Calculated properties

With BEEF-vdW on rev-vdW-DF2 geometries, we obtain for an ordered monolayer of the silanetriol C11H27NO3Si (O-H* + R-Si(OH)3 → O-Si(OH)2R* + H2O, R = 11-aminoundecyl) on 4H-SiC(0001):OH, with a 1:1 ratio of OH to top-layer Si atoms (3.49 molecules/nm², 2 per cell) (remark: not checked against measurements; on the hexagonally stacked one of this polytype's two terraces; the silanes aren't cross-linked) a reaction energy per molecule (from the uncoated surface and the gas, negative if favourable) of -0.71 eV. With LAK on r2SCAN geometries, we obtain for an In atom (bonded to 6 O and 1 H; to 6 O without the defect; 1.92 Å from the defect) at interstitial H (charge -1; as H on metal; nearest metals Zn at 1.8 Å, In at 1.9 Å, In at 2.9 Å, In at 3.3 Å and In at 3.4 Å) in amorphous In-Ga-Zn-O (In:Ga:Zn = 10:1:1) (remark: such values missed their lab check, which had only other elements; a learned potential made the glass; the structure isn't a minimum in HSE06; usually not the lowest form at this charge) a quadrupole coupling C_Q of ¹¹⁵In of 177 MHz.